Crystal & System & Theory & Remark & Ground-state partial charge on Rh from Bader analysis [e] & Final-state Bader charge of Rh, including the core-hole charge [e] \\
\hline
clean (111) surface of rhodium & surface Rh atom (bonded to 9 Rh, and to O and C of the adsorbate; level with the adsorbate-free surface's top heavy atom) beside reacted W(CO)6 (split into C4O4W (on Rh) and 2 × CO (on Rh)), coverage 1.01 per nm² & r²SCAN on r²SCAN+rVV10 geometries & other products may be lower & 0.13 & 0.00 \\